the gas-phase reaction GeH3(tBu) → GeH2 + isobutane was studied in CCSD(T)//PBE0-D3(BJ) (remark: the same calculation in ωB97M-V missed its lab check), where its single-step barrier height in enthalpy at 298 K equals 234.0 kJ/mol.
Within PBE0-D3(BJ), the gas-phase reaction Co(iPr-amd)2 + HF → CoF(iPr-amd) + HiPr-amd (iPr-amd: N,N'-diisopropylacetamidinato) (remark: not checked against measurements; the saddle lies below the separated products; the reactants first form a complex; the barrier from the reactants' complex may be much higher) is found to have a ΔH^‡ at 298 K for one step, referenced to isolated reactants of -44.8 kJ/mol and an Eyring activation entropy of one step at 298 K and 1 bar, with separated reactants as reference of -162 J/(mol K).
Within PBE0-D3(BJ)//ωB97X-D3(BJ), the gas-phase reaction Hf(CH3O)(MeCp)2(CH3) + SiH3NHSiH3 → Hf(N(SiH3)2)(MeCp)2(CH3) + CH3OH (second reactant: a molecular model of an imide bridge; surface modeled: silicon nitride) (remark: not checked against measurements) is found to have an activation enthalpy at 298 K relative to the separated reactants on the singlet surface of 46.8 kJ/mol.
Within rev-vdW-DF2//PBE0-D3(BJ), the gas-phase reaction cyclo[C(CH(CH3)2)CH2CH2C(CH3)CHCH] → cyclo[C(C(CH3)2)CH2CHC(CH3)CHCH] + H2 (remark: the same calculation in ωB97M-V missed its lab check on main-group barriers) is found to have an activation enthalpy of an individual reaction step at 298 K of 382.2 kJ/mol.
the gas-phase reaction SiH3(NMe2) + HF → SiH2F(NMe2) + H2 was studied in CCSD(T)//PBE0-D3(BJ) (remark: not checked against measurements; the barrier from the reactants' complex may be much higher), where its ΔH^‡ at 298 K for one step, referenced to isolated reactants equals 112.0 kJ/mol.
Within PW6B95-D3(BJ)//ωB97X-D3(BJ), the gas-phase oxidative addition RhCl(PF3)2 + HCl → RhHCl2(PF3)2 (remark: the same calculation in ωB97M-V missed its lab check on activation energies) is found to have an activation enthalpy at 298 K relative to the separated reactants on the singlet surface of -12.6 kJ/mol.
Within ωB97M-V//PBE0-D3(BJ) in PySCF, the gas-phase reaction B(iBu)Cl2 → BHCl2 + Me2C=CH2 (remark: this method missed its lab check) is found to have a single-step barrier height in enthalpy at 298 K of 135.0 kJ/mol.
the gas-phase reaction AlMe2Cl + H2O → AlMeCl(OH) + CH4 was studied in PBE0-D3(BJ) (remark: not checked against measurements; the reactants first form a complex; the barrier from the reactants' complex may be much higher), where its ΔH^‡ at 298 K for one step, referenced to isolated reactants equals -21.9 kJ/mol and its Eyring activation entropy of one step at 298 K and 1 bar, with separated reactants as reference equals -155 J/(mol K).
the gas-phase reaction AlMe2(NHiPr) → AlMe2(NH2) + propene was studied in r2SCAN-D4//PBE0-D3(BJ) (remark: not checked against measurements), where its single-step barrier height in enthalpy at 298 K equals 289.5 kJ/mol.
Within ωB97M(2)//PBE0-D3(BJ), the gas-phase reaction Be(OtBu)2 → Be(OH)(OtBu) + Me2C=CH2 (remark: not checked against measurements) is found to have a single-step barrier height in enthalpy at 298 K of 257.3 kJ/mol.
the gas-phase addition reaction of MoO2Cl2 with H2 giving MoH(O)(OH)Cl2 was studied in ωB97M-V//ωB97X-D3(BJ) (remark: not checked against measurements), where its activation enthalpy at 298 K relative to the separated reactants on the singlet surface equals 175.8 kJ/mol.
the gas-phase reaction Cu(OtBu) → Cu(OH) + Me2C=CH2 was studied in ωB97M(2)//PBE0-D3(BJ) (remark: not checked against measurements; the program warned about an electronic state), where its single-step barrier height in enthalpy at 298 K equals 239.2 kJ/mol.
Within r2SCAN-D4//PBE0-D3(BJ), the gas-phase reaction B(NEt2)3 + H2S → B(NEt2)2(SH) + HNEt2 (remark: not checked against measurements; the barrier from the reactants' complex may be much higher) is found to have a ΔH^‡ at 298 K for one step, referenced to isolated reactants of 67.6 kJ/mol.
Within PBE0-D3(BJ)//ωB97X-D3(BJ), the gas-phase protolysis SiHCl3 + HI → SiHCl2I + HCl (remark: the same calculation in ωB97M-V missed its lab check on activation energies) is found to have an activation enthalpy at 298 K relative to the separated reactants on the singlet surface of 144.2 kJ/mol.
the gas-phase reaction Mo(NEt2)6 + NH3 → Mo(NH2)(NEt2)5 + HNEt2 was studied in ωB97M(2)//PBE0-D3(BJ) (remark: not checked against measurements; a species has a lower, rearranged form; the barrier from the reactants' complex may be much higher), where its ΔH^‡ at 298 K for one step, referenced to isolated reactants equals 296.3 kJ/mol.
the reaction of NbCl5 with HI to form NbCl4I and HCl in the gas phase was studied in PBE0-D3(BJ)//ωB97X-D3(BJ) (remark: the same calculation in ωB97M-V missed its lab check on activation energies), where its activation enthalpy at 298 K relative to the separated reactants on the singlet surface equals 14.3 kJ/mol.
Within PBE0-D3(BJ)//ωB97X-D3(BJ), the gas-phase protolysis MoO2Cl2 + CH3CH(CH3)OH → MoO2(CH3CH(CH3)O)Cl + HCl (remark: the same calculation in ωB97M-V missed its lab check on activation energies) is found to have an activation enthalpy at 298 K relative to the separated reactants on the singlet surface of 13.6 kJ/mol.
the gas-phase reaction WO2HBr → WO2 + HBr was studied in ωB97M-V//PBE0-D3(BJ) (remark: not checked against measurements; the saddle lies below the separated products; spin-contaminated), where its single-step barrier height in enthalpy at 298 K equals 318.5 kJ/mol, its Gibbs free energy of activation at 298 K and 1 bar (one step) equals 313 kJ/mol, its Gibbs free energy of activation at 500 K and 1 bar (one step) equals 310 kJ/mol and its Gibbs free energy of activation at 700 K and 1 bar (one step) equals 309 kJ/mol.
Within ωB97M(2)//PBE0-D3(BJ), the gas-phase reaction Ga(dmap) + H2O → Ga(OH) + Hdmap (dmap: 1-dimethylamino-2-propoxo) (remark: not checked against measurements; the saddle lies below the separated products; the reactants first form a complex; the barrier from the reactants' complex may be much higher) is found to have a ΔH^‡ at 298 K for one step, referenced to isolated reactants of -11.9 kJ/mol.
Within ωB97M-V//PBE0-D3(BJ), the gas-phase reaction In(vinyl)3 → InH(vinyl)2 + C2H2 (remark: not checked against measurements) is found to have a single-step barrier height in enthalpy at 298 K of 223.0 kJ/mol, a Gibbs free energy of activation at 298 K and 1 bar (one step) of 218 kJ/mol, a Gibbs free energy of activation at 500 K and 1 bar (one step) of 213 kJ/mol and a Gibbs free energy of activation at 700 K and 1 bar (one step) of 207 kJ/mol.
Within ωB97M(2)//PBE0-D3(BJ), the gas-phase reaction GeCl3(NHMe) → GeHCl3 + HN=CH2 (remark: not checked against measurements) is found to have a single-step barrier height in enthalpy at 298 K of 325.0 kJ/mol.
Within CCSD(T)//ωB97X-D3(BJ), the reaction of BCl3 with N2H4 to form BCl2NHNH2 and HCl in the gas phase (remark: the same calculation in ωB97M-V missed its lab check on activation energies) is found to have an activation enthalpy at 298 K relative to the separated reactants on the singlet surface of 5.8 kJ/mol.
the gas-phase reaction AlMe2(tBu) → AlHMe2 + Me2C=CH2 was studied in CCSD(T)//PBE0-D3(BJ) (remark: the same calculation in ωB97M-V missed its lab check), where its single-step barrier height in enthalpy at 298 K equals 129.7 kJ/mol.
Within PBE0-D3(BJ), the gas-phase reaction In(iPr-amd)3 + H2O → In(OH)(iPr-amd)2 + HiPr-amd (iPr-amd: N,N'-diisopropylacetamidinato) (remark: not checked against measurements; the saddle lies below the separated products; the barrier from the reactants' complex may be much higher) is found to have a ΔH^‡ at 298 K for one step, referenced to isolated reactants of 1.4 kJ/mol and an Eyring activation entropy of one step at 298 K and 1 bar, with separated reactants as reference of -177 J/(mol K).